| Compound | Symmetry | System | Theory | Volume [Å³ per atom] |
|---|---|---|---|---|
| orthorhombic TaPdIn | Cmcm, no. 63 | - | r2SCAN+D3(BJ)-ATM | 17.5 |
| CrMn2Ni | P4/mmm | +0.75% uniaxial strain along [100] | PET-OMat-S (machine-learned potential) | 12.2 |
| tetragonal BeC2 | P42/mnm, no. 136 | - | DFT-LDA | 9.0 |
| KLiSe6At2 | R3 | - | PET-MAD-S 1.6 (machine-learned potential) | 38.4 |
| hexagonal ScZrN | P-6m2, no. 187 | under biaxial strain of +0.75% in the (11-20) plane | PET-MAD-S 1.6 (machine-learned potential) | 16.0 |
| tetragonal LiCuGa2S4 | I-4, no. 82 | - | DFT (PBEsol) | 18.8 |
| Hf5Pt3 | P-4m2 | +2% uniaxial strain along [001] | optPBE-vdW | 19.2 |
| La3Zn2Sn2 | Immm | - | HSE06 hybrid DFT | 28.8 |